Simulation summary

crystal & symmetry & case & functional & remark & result \\
\hline
tetragonal P42/nmc HfO$_2$ with Ca substituting 3.12% of the cation sites and charge-compensating vacancies on 1.56% of the O sites & - & clamped to the polar phase's (111) plane at -3% biaxial strain, in its own lowest orientation, one quasi-random Hf31CaO63 cell & HSE06 on r²SCAN+rVV10 geometries & the same calculation in r2SCAN+rVV10 missed its lab check; the tetragonal cell is distorted, and is tetragonal only on average & energy relative to the polar Pca21 film -53.5 meV per formula unit \\
gas-phase dissociative ionization e⁻ + Hf(OMe)4(AsH3) → Hf(OMe)4⁺ + AsH3 + 2 e⁻ & - & - & ωB97M-V//ωB97X-D3(BJ) & not checked against measurements & thermochemical threshold energy at 0 K 9.19 eV \\
S_Al at the Σ5(310)[001] STGB in RuAl (CsCl structure) & - & 1.18 solute atoms per nm² & r²SCAN & not checked against measurements & segregation energy from the same sort of site in bulk RuAl (negative if bound) (most stable site) -0.81 eV \\
slab model of the antipolar orthorhombic Pbca ZrO$_2$ (100) surface (free-standing, 6 cation layers) & - & indexed on a 10.1 × 5.3 × 5.1 Å cell, with 2 HF taken up on each face per 27 Å² cell & one-shot HSE06 on r²SCAN+rVV10 orbitals and geometries & not checked against measurements; sensitive to the arrangement of H; the k-mesh can miss a band edge & ionisation energy (mean of both faces) 8.80 eV; electron affinity (mean of both faces) 3.10 eV; calculated band gap (counting any surface states) 5.71 eV \\
organosilicate glass (SiCOH) with two methyl groups to three Si (modelled as Si27C18O45H54) & - & reaction Si-O + NH3 → Si-NH2 + H-O of one molecule with one Si-O bond, lowest found in a search over such bonds & PBE0-D3(BJ) on r²SCAN+rVV10 geometries & barely checked against measurements; the glass is a bond-switching model; probably about 0.2 eV too low, to judge by coupled cluster on molecules & transition-state energy (relative to the free gas and the empty glass) 0.98 eV \\
H-transfer step from adsorbed C$_2$H$_5$ to the Ir(211) surface, C$_2$H$_5$* → C$_2$H$_4$* + H* & - & - & non-spin-polarized r²SCAN+rVV10//rev-vdW-DF2 in VASP & the same calculation in rev-vdW-DF2 missed its lab check; these minima needn't be the lowest & forward barrier from the local minimum just before the transition state 0.208 eV; reverse barrier from the local minimum just after the transition state 0.963 eV \\
amorphous In-Zn oxide (In:Zn = 1:1) & - & O atom (bonded to 2 In and 2 Zn; 3.44 Å from the defect) at interstitial H (charge -1; as H on metal; nearest metals In at 1.8 Å, Zn at 2.3 Å, Zn at 2.6 Å, Zn at 2.7 Å and In at 3.2 Å) & HSE06 on r²SCAN geometries & such values missed their lab check; a learned potential made the glass; usually not the lowest form at this charge & quadrupole coupling C_Q of ¹⁷O 2.99 MHz \\
bare W(110) surface & - & reaction Si2Cl6 → Si2Cl5* + Cl* at a full inhibitor layer of butanethiol (bound by BuSH → C4H9* + S* + ½ H2; 2.7 per nm²), 1.48 nm² cell & r²SCAN+rVV10 & not checked against measurements & reaction energy (from the separated reactants to the adsorbed products) -0.25 eV \\
amorphous Si$_3$N$_4$ with surface densities of 4.3 NH$_2$ and 4.3 NH per nm² & - & reaction RuO4 → RuO4* (in which the surface's Si-N bond parts) at a full inhibitor layer of methanesulfonic acid (bound by MeSO3H + NH2* → CH3SO3* + NH3; 3.4 per nm²), 1.16 nm² cell, gas at 10 Pa & transition-state theory on r²SCAN+rVV10 & not checked against measurements; a structure isn't fully relaxed; from a constrained structure, not a true saddle; its edge-sharing tetrahedra may be unusually reactive; its electronic state is in doubt; one patch of a glass that a learned potential made; other bonds change too; the slab has a lower form; with estimated vibrations & log10 of the prefactor of the reaction from the adsorbed state in s⁻¹ (250 °C) 12.3; log10 of the rate constant of the reaction from the adsorbed state in s⁻¹ (250 °C) -41.4 \\
α-Al2O3 & R-3c & C on Al's site next to N on O's site, charge -1, spin 1/2, about C1 symmetry, nucleus: C with 1 N at 1.38 Å and 2 O at 1.44 Å, part of the defect and with the most spin & r²SCAN on HSE06 geometries & this charge is never the stable one; in a test radical the isotropic part was over 25% off the all-electron value & isotropic ¹³C hyperfine coupling a 357 MHz; axial ¹³C hyperfine coupling b (A∥ = a + 2b) 79.9 MHz \\
amorphous phase of InGaZnO$_4$ (270 K/ps quench) & - & O atom (bonded to 1 In, 1 Ga and 1 Zn at 1.87 to 2.05 Å), defect-free, quenched sample 7 & HSE06 on r²SCAN geometries & such values missed their lab check; a learned potential made the glass & quadrupole coupling C_Q of ¹⁷O 5.68 MHz \\
W-for-Mo substitution in a suspended 2H Janus MoSSe monolayer & - & - & r²SCAN+rVV10 & not checked against measurements & formation energy when neutral (from bcc W and bcc Mo) 0.31 eV \\
Si(nPr)Cl3 adsorbed on bare Cu(111) & - & coverage 1.14 per nm², intact & r²SCAN+rVV10 & at best metastable, as a reacted form is lower in r2SCAN+rVV10 & shortest bond from adsorbate Cl to surface Cu 2.91 Å; largest change in Si-Cl bond length on adsorption 0.017 Å \\
DB_Si (back-bonded to 1 Ge + 1 O + 1 Si) in the near-interface region of SiO$_2$/Si$_{0.5}$Ge$_{0.5}$(001) with Si$_{0.5}$Ge$_{0.5}$ strained in plane to Si & - & 0.7 Å into the Si0.5Ge0.5 from interface 2, total charge +1, reaction: Si-H → bare Si + H in a nearby bond & HISS & one path at one site in one model; the same calculation in HSE06 missed its lab check & energy of the transition state relative to the neutral passivated site alone and a hole at the valence edge of Si0.5Ge0.5 2.76 eV \\
amorphous phase of In-Ga-Zn-O with 3:1:1 cation stoichiometry & - & Zn atom (neighbours O at 2.03, 2.03, 2.04 and 2.09 Å; nearest metal Zn at 3.14 Å; 4.59 Å from the defect) at an O vacancy (charge +1; the missing O was bonded to 2 In and 1 Ga; nearest metals Ga at 1.8 Å, In at 2.0 Å, In at 2.9 Å, In at 3.3 Å and Zn at 3.3 Å) & HSE06 on r²SCAN geometries & a learned potential made the glass; this form is never the stable one in HSE06 & net s spin on the atom (in its PAW sphere) 0.009 electrons; net p spin on the atom (in its PAW sphere) 0.006 electrons; net d spin on the atom (in its PAW sphere) 0.002 electrons \\
the reaction IrCl(CO)3* → IrCl(CO)2* + CO* on Si-terminated IrSi(011) (axes b < a < c) & - & - & harmonic transition-state theory on rev-vdW-DF2 & this method missed its lab check on barriers; it probably has a faster way to split & log10 of the forward rate constant in s⁻¹ (200 °C) 12.1; log10 of the forward rate constant in s⁻¹ (300 °C) 12.2; log10 of the forward rate constant in s⁻¹ (400 °C) 12.3; log10 of the backward rate constant in s⁻¹ (300 °C, per site at unit coverages) 7.5; log10 of the reaction probability per collision from the gas (300 °C) 0.0 \\